AgTaCl6 (R-3), Ni_Ag center, 1 of 4 replaced by r2SCAN meta-GGA => unit-cell parameter a 6.267 angstrom, unit cell dimension c 17.58 angstrom, avg. dopant–NN distance (6 neighbors) 2.426 angstrom, volumetric strain based on volume per atom -0.101 %
Ca2PdAu3In2 (P3m1), Ba_Ca center (14-fold site), 1 of 8 replaced by r²SCAN+SOC => D(E) averaged from about 0.4 eV below to about 0.4 eV above EF 0.414 states/eV per atom
ZrNiGe (P6_3mc) by r2SCAN meta-GGA => unit-cell parameter a 4.091 angstrom, unit cell dimension c 6.573 angstrom, ρ_calc 7.759 g/cm3, ⟨dNN⟩ 2.501 angstrom, shortest nearest-neighbor distance 2.450 angstrom
CuF3 (P6_322), neutral V_Cu center, supercell size: 24 atoms by r2SCAN meta-GGA (remark: doubtful) => largest on-site spin moment 1.113 μ_B
MgHf2Zr2N5 (Cm) by MS-B86bl => D(E) averaged from about 0.4 eV below to about 0.4 eV above EF 0.208 states/eV per atom
reidite (ZrSiO4), B_Si center, 1 of 10 replaced by DFT (PBEsol) => total spin magnetic moment of the cell 1 μ_B, largest on-site spin moment 0.112 μ_B
MgZr4Cu (P4/mmm) by MACE-MPA-0 (machine-learned potential) (remark: without LO-TO splitting) => highest optical phonon frequency at Γ 223 cm⁻¹
VPt4S3Se7 (Cm), Bi substituting for Pt (site 4 of 4), 12.5% Bi by rVV10 (remark: doubtful: the cells may differ in a second way, such as a distortion that only some of them made, so their differences needn't come from the stated change) => D(E) averaged from about 0.4 eV below to about 0.4 eV above EF 0.336 states/eV per atom, spin polarization P close to the Fermi level 30.72 %, total spin magnetic moment of the cell 2.638 μ_B, largest on-site spin moment 1.371 μ_B
MgHgZn2Te4 (I-4) by vdW-DF2 (remark: doubtful: it includes the strain energy of another functional's geometry) => formation energy per atom -0.45 eV/atom
NiB4 (R-3m), (11-20)-oriented surface, 7.2 Å thick by DFT (PBEsol) => surface formation energy 2.48 J m-2
Mo2V2S3Te5 (P3m1), neutral Vac_Te center (site 5 of 5), supercell size: 36 atoms by rVV10 => D(E) averaged from about 0.4 eV below to about 0.4 eV above EF 0.393 states/eV per atom, spin polarization P close to the Fermi level -0.37 %, total spin magnetic moment of the cell 4.487 μ_B, largest on-site spin moment 0.895 μ_B
LaO2 (C2/m), (010) surface, 6.1 Å film by HSE06 hybrid DFT => calculated Eg^dir 3.497 eV